compound & space group & observed & functional & result \\
\hline
tetragonal barium molybdate & - & density = 4.975 g/cm³ (298 K) & r2SCAN & density 4.91 g/cm^3; ΔE vs. competing phases -116 meV per atom; energy of cohesion 5.93 eV/atom \\
chalcopyrite zinc germanium arsenide & I-42d & density = 5.32 g/cm³ (chalcopyrite) & r2SCAN & density 5.30 g/cm^3; ΔE vs. competing phases -61 meV per atom; energy of cohesion 3.00 eV/atom \\
BaPt2S3 & P41212 & - & r2SCAN & density 7.20 g/cm^3; ΔE vs. competing phases 0 meV per atom; energy of cohesion 4.88 eV/atom \\
HfNb2C2 & Immm & - & r2SCAN & density 9.28 g/cm^3; ΔE vs. competing phases 45 meV per atom; energy of cohesion 7.63 eV/atom; density of states at the Fermi level 0.27 per eV per atom \\